{"formula": "4H-SiC", "sg": "P63mc", "case": "(Si_C + Mg_Si) complex, 4H polytype, charge +1, spin 1/2, on the hexagonal site of Si and the quasi-cubic site of C, about Cs symmetry, nucleus: Si with 3 C at 1.86 to 1.89 Å and 1 Si at 2.47 Å, 2.47 Å from the atom with the most spin, mean of 2 alike", "xc": "DD-PBE0 on HSE06 geometries", "remark": "this charge is never the stable one", "net spin on the atom (in its Voronoi cell) [electrons]": 0.158}
{"formula": "HfO2", "sg": "Pca21", "case": "(Y_Hf + Ta_Hf) complex, charge +1, spin 1/2, about C1 symmetry, nucleus: Y with 8 O at 2.18 to 3.04 Å, part of the defect, 2.37 Å from the atom with the most spin", "xc": "HSE06", "remark": "the electron may be partly the host's own", "net spin on the atom (in its Voronoi cell) [electrons]": -0.002, "net d spin on the atom (in its PAW sphere) [electrons]": -0.003}
{"formula": "Si", "case": "(Na_i + Pt_Si) complex, charge 0, spin 1/2, about C1 symmetry, nucleus: Si with 4 Si at 2.35 to 2.36 Å, 5.93 Å from the atom with the most spin", "xc": "PBEsol on HSE06 geometries", "remark": "the ground state is unsure", "net spin on the atom (in its Voronoi cell) [electrons]": 0.026}